- interstitial H atom near the interface of HfO2 with GaN(0001), 4.6 Å into the amorphous HfO2 from interface 2, the N face, (000-1), of GaN against HfO2, bonded to 1 O at charge +1, bonded to 3 Hf at charge -1: HSE06 (remark: one site in one model) net spin moment (charge state -1) 0.00 μB, length of the H atom's shortest bond, to Hf (charge state -1) 1.990 Å, intrinsic atomic orbital (IAO) charge of the H atom (charge state -1) -0.23 e
- AlI3 adsorbed on the mixed aluminum/iridium-terminated (110) face of IrAl already covered with 2.9 CH2CHCH2 species per square nanometer, 1.02 nm² cell: optB88-vdW//rev-vdW-DF2 (remark: the same calculation in rev-vdW-DF2 missed its lab check on clean surfaces) adsorption energy (negative if bound) -2.56 eV
- monoclinic zirconia, Fe substitutional on Zr, charge -2, spin 2, about C1 symmetry, nucleus: O with 2 Zr at 1.99 to 2.07 Å and 1 Fe at 2.11 Å, 2.11 Å from the atom with the most spin: PBEsol on HSE06 geometries isotropic ¹⁷O hyperfine coupling a -10.5 MHz, axial ¹⁷O hyperfine coupling b (A∥ = a + 2b) -1.65 MHz, quadrupole coupling eQVzz/h of ¹⁷O -1.29 MHz, net spin on the atom (in its Voronoi cell) 0.053 electrons
- Ta2 supported on trimethylsilylated α-cristobalite SiO2(101) with OSiMe3 and OH surface densities of 2.4 and 2.4 nm⁻², respectively, lowest heaped or upright form: r2SCAN+rVV10 (remark: may include a change of the surface itself; an atom lies within the surface) shortest Ta-Ta distance within the cluster 2.21 Å, shortest distance to a surface H atom 2.18 Å, net Bader charge on the cluster 0.33 e, net Hirshfeld spin moment on the cluster 1.7 μB, adhesion energy against the free cluster frozen in this shape (positive if bound) 1.40 eV
- the gas-phase protolysis Cu(iPr-amd) + HN(CH3)2 → Cu(N(CH3)2) + HiPr-amd, HiPr-amd: N,N'-diisopropylacetamidine, iPr-amd: N,N'-diisopropylacetamidinate: ωB97M-V//ωB97X-D3(BJ) Eckart tunneling factor at the highest transition state (100 °C) 1, Eckart tunneling factor at the highest transition state (200 °C) 1, Eckart tunneling factor at the highest transition state (300 °C) 1, Eckart tunneling factor at the highest transition state (400 °C) 1
- reaction Ru(dmbd)(CO)3* → Ru(CH3C(CH)C(CH2)CH3)(CO)3* + H* on Ru(10-15) precovered with 5.9 O per nm², 1.69 nm² cell, dmbd: 2,3-dimethylbutadiene: rev-vdW-DF2 (remark: the search may have missed a lower arrangement of the layer) C-H distance in the transition state (breaking bond) 1.62 Å, magnitude of the transition state's imaginary frequency (rigid slab) 830 cm-1, net Bader charge on the adsorbate in the transition state -1.15 e, zero-point correction to the forward barrier -0.21 eV
- orthorhombic Hf0.5Zr0.5O2(100) slab supported on non-crystalline SiO2, O atom (bonded to 2 Si at 1.56 to 1.71 Å with an angle of 134°; 1.8 Å from the defect's centre; 5.9 Å into the amorphous SiO2 from the other interface) at an O vacancy (charge +2; 5.8 Å into the amorphous SiO2 from the interface) in a stack: PBEsol ΔSCF on HSE06 geometries (remark: atoms' shifts narrowly missed their lab check; one small model of the interface; the alloy is an ordered stand-in; a final state kept from drawing electrons into an empty level) core-level O 1s binding-energy shift (relative to the same atom without the defect) 2.62 eV, initial-state part of the O 1s shift (relative to the same atom without the defect) 3.01 eV, final-state (screening) part of the O 1s shift (relative to the same atom without the defect) -0.39 eV
- the reaction Cu(hfac)(cod)* → Cu(cyclo[CCH2CH2CHCHCH2CH2CH])(hfac)* + H* on Al-terminated θ-CuAl2(001), cod: 1,5-cyclooctadiene, hfac: hexafluoroacetylacetonate: harmonic transition-state theory on optB88-vdW//rev-vdW-DF2 (remark: the same calculation in rev-vdW-DF2 missed its lab check on barriers; a bond is so stretched that an adsorbate may be little more than its pieces; a lower path, on which other bonds change too, may exist; it probably has a faster way to split) log10 of the forward rate constant in s⁻¹ (200 °C) -1.5, log10 of the forward rate constant in s⁻¹ (300 °C) 1.0, log10 of the forward rate constant in s⁻¹ (400 °C) 2.7
- non-crystalline In–Ga–Zn oxide with [In]:[Ga]:[Zn] = 3:1:2, In atom (bonded to 6 O; 3.71 Å from the defect) at an O vacancy with one H 2.3 Å away (charge -1; as H on metal; the missing O was bonded to 3 In and 1 Ga; the metals nearest to the vacant site are Ga at 1.8 Å, In at 2.1 Å, In at 2.3 Å, In at 2.7 Å and Zn at 3.0 Å): r2SCAN (remark: not checked against measurements; a learned potential made the glass; the structure isn't a minimum in HSE06; it may ionize in a larger cell; metals trap two of the electrons, and in HSE06 such forms are almost never as stable as charge +1; without the cell's charged background, about 0.2 eV higher per unit of positive charge; with the core hole its sign may differ) initial-state In 1s binding-energy shift (relative to its element's mean in the defect-free film) -0.04 eV, initial-state In 1s binding-energy shift (relative to the same atom without the defect) 0.10 eV
- a-In-Zn-O (cation ratio In:Zn = 1:1), In atom (bonded to 5 O; to 6 O without the defect; 3.99 Å from the defect) at an O vacancy holding two H (charge +2; as one H on metal and a hydroxyl; the missing O was bonded to 3 In; nearest metals In at 1.9 Å, In at 2.3 Å, In at 2.7 Å, Zn at 3.3 Å and Zn at 3.4 Å): HSE06 on r2SCAN geometries (remark: such values missed their lab check, which had only other elements; a learned potential made the glass; includes a lasting rearrangement of the glass) quadrupole coupling C_Q of ¹¹⁵In 354 MHz
- adsorbate-free MgO(100), ligand transfer O* + MoF6 → O-MoF5* + F*, which hands F to a top Mg atom (originally bonded to 5 O), 1.41 nm² cell: rev-vdW-DF2//r2SCAN+rVV10 (remark: not checked against measurements; a higher saddle may lie on the way; a lower path may exist; the path was followed in a higher electronic state) activation barrier (from the adsorbed state) 1.39 eV, transition-state energy (relative to the separated reactants) -0.48 eV
- ZB indium phosphide, S substitutional on P, in its lowest form at each charge: r2SCAN relaxation volume (charge +1, Fermi level at the valence band top) 2.8 Å³, relaxation volume (charge +1, Fermi level at the conduction band bottom) 16.5 Å³, slope of the formation energy with tensile biaxial strain in the (001) plane (charge +1, Fermi level at the valence band top) -11 meV/%, slope of the formation energy with tensile strain under uniaxial stress along [110] (charge +1, Fermi level at the valence band top) -5 meV/%
- Ir (Fm-3m), (5 5 -1) surface, unreconstructed, vicinal to (110): RPBE on rescaled PBEsol geometries (remark: not checked against measurements) surface energy 2.52 J/m2
- non-crystalline In–Ga–Zn oxide with [In]:[Ga]:[Zn] = 1:3:6, Zn atom (bonded to 4 O at 1.93 to 2.05 Å), defect-free, quenched sample 8: LAK on r2SCAN geometries (remark: such values missed their lab check; a learned potential made the glass) quadrupole coupling C_Q of ⁶⁷Zn -18.1 MHz
- ligand-exchange equilibrium [Ti(H2O)6]³⁺ + C5H7O2⁻ ⇄ [Ti(C5H7O2)(H2O)4]²⁺ + 2 H2O in aqueous medium, ligand, in any protonation state: acetylacetonate: ωB97M-V/SMD//B3LYP-D4 with no outer waters (remark: this method missed its lab check; the method's mean absolute error on like measurements is 9.3 log units) log10 of the binding constant at 25 °C 25.3, standard Gibbs energy of reaction at 25 °C -144.3 kJ/mol
- wurtzite GaN (P63mc), Ge on Ga's site next to Li on Ga's site, charge -1: r2SCAN (remark: such values missed their lab check) initial-state N 1s binding-energy shift from the perfect crystal (one atom 1.2 Å from the defect's centre) -0.79 eV, initial-state N 1s binding-energy shift from the perfect crystal (one atom 2.1 Å from the defect's centre) 0.12 eV, initial-state N 1s binding-energy shift from the perfect crystal (mean over 2 atoms 2.6 Å from the defect's centre) -1.48 eV, initial-state N 1s binding-energy shift from the perfect crystal (mean over 2 atoms 3.1 Å from the defect's centre) 0.25 eV, initial-state N 1s binding-energy shift from the perfect crystal (one atom 3.4 Å from the defect's centre) -1.49 eV
- aqueous-phase scission of the tungsten–oxygen bond in WO2(OH)-OWO2OH (a molecular model for WO3) by the HF2⁻ ion, 1 further explicit water, etchant at 1 mol/L, a path on which the metal first binds the new group: r2SCAN-D4/SMD//B3LYP-D4 (remark: this method missed its lab check; the vibrations don't confirm a saddle; includes the metal's uptake of water; the metal may hold too few waters; with so few waters the separated reactants lie too high, so the etchant seems too reactive; forms with a further bridge, which can be much lower, were left out) Gibbs energy of the first transition state relative to the separated reactants (W-F forms and H transfer, 25 °C) -20.9 kJ/mol
- 7 atomic layers of N-terminated rocksalt TaN(111) between CsCl-type IrAl(110) leads, listed from the bottom up, matched at 8:12:8 surface cells, strained by up to 3.2%, each crystal's close-packed rows turned from the last one's by 7° then 7°: RPBE (remark: the same calculation in r2SCAN missed its lab check; an idealized interface; a layer is distorted or partly rebuilt; counted to the lower form of the bare face) work of adhesion (between the lower IrAl and the TaN) 1.01 J/m², work of adhesion (between the TaN and the upper IrAl) 0.84 J/m²
- Rh (Fm-3m), solute Co on the (111) surface, unreconstructed, with the B step (close-packed, with a triangular microfacet), on the vicinal (332) surface with terraces 12.3 Å wide, one Co per 8.0 Å of step, with Co as an adatom on the terrace, in an fcc hollow: PBEsol height above the unrelaxed terrace 1.66 Å, shortest Co-Rh distance 2.33 Å
- a-Ga-Zn-O (cation ratio Ga:Zn = 5:1), Zn atom (bonded to 4 O; 2.22 Å from the defect) at an O vacancy (charge +2; the missing O was bonded to 2 Ga and 1 Zn; nearest metals Zn at 2.2 Å, Ga at 2.4 Å, Ga at 2.9 Å, Zn at 3.3 Å and Ga at 3.3 Å): LAK on r2SCAN geometries (remark: such values missed their lab check; a learned potential made the glass; includes a lasting rearrangement of the glass) quadrupole coupling C_Q of ⁶⁷Zn 17.7 MHz
- hydroxylated anatase TiO2(001) at a terminal OH coverage of 4.7 nm⁻², Si atom (in C7H20NSi, which has no bond to the surface; bonded to 3 C and N) of reacted SiMe3(NEt2) (turned into C7H20NSi (with H from the slab, with no bond to the surface)), coverage 0.78 per nm²: r2SCAN ΔSCF on r2SCAN+rVV10 geometries (remark: its lab check passed, but had no case like this; the real surface's full reconstruction is left out; other products may be lower) core-level Si 2p3/2 binding energy (from the vacuum level of the adsorbate-free surface, calibrated to one measured line) 107.29 eV
- interstitial H near the interfaces of ZrO2 on an interfacial SiO2 layer on Si(001), 2.1 Å into the amorphous SiO2 from interface 2, the first interface of SiO2 with ZrO2, bonded to 1 O at charge +1, bonded to 1 Zr at charge -1: HSE06 (remark: one site in one model) net spin moment (charge state +1) 0.00 μB, length of the H atom's shortest bond, to O (charge state +1) 0.981 Å, intrinsic atomic orbital (IAO) charge of the H atom (charge state +1) 0.39 e
- ceria (CeO2) (Fm-3m, no. 225), fluorite-type structure, in tension along [100], other stresses relaxed: r2SCAN (remark: run without spin, though a magnetic state lies lower at the highest stress; past the first instability in r2SCAN) transverse strain (perpendicular to the load and to [010], at 37.5% tensile strain) -3.3 %, transverse strain (perpendicular to the load and to [010], at 40% tensile strain) -3.1 %, transverse strain (perpendicular to the load and to [010], at 42.5% tensile strain) -3.0 %, transverse strain (perpendicular to the load and to [010], at 45% tensile strain) -2.8 %, transverse strain (perpendicular to the load and to [010], at 47.5% tensile strain) -2.6 %, transverse strain (perpendicular to the load and to [010], at 50% tensile strain) -2.4 %
- diamond cubic silicon, Ge on a lattice site neighboring Pt on a lattice site, net spin 0 μB at charge +2 and 1 μB at charge +1: HSE06 (remark: the pair isn't bound at some charges) mass-weighted displacement ΔQ between the charge states (+2/+1) 2.31 amu^½ Å, largest displacement of an atom between the charge states (+2/+1) 0.11 Å